| compound | space group | system | method | remark | result |
|---|---|---|---|---|---|
| (010)-oriented CoPS surface | No. 31 | d$_{slab}$ = 4.4 Å | PBEsol+DMFT | - | maximum long-time d-shell magnetic moment in the paramagnetic phase 0.224 μ_B; largest instantaneous d-electron local moment 1.395 μ_B; mass enhancement factor 1.395 |
| V2Au3 | P4/nmm | (110) surface, 9.3 Å film | r2SCAN | not the ground state; doubtful | electron work function 4.5 eV |
| MgVI$_4$ | No. 166 | - | r2SCAN+D3(BJ)-ATM | - | maximum local spin moment 2.825 μ_B |
| (110)-oriented Mo$_2$RhNi surface | No. 47 | d$_{slab}$ = 6.6 Å | HSE06 | - | density of states N(E) averaged over approximately E$_F$ ± 0.2 eV 0.694 states/eV per atom |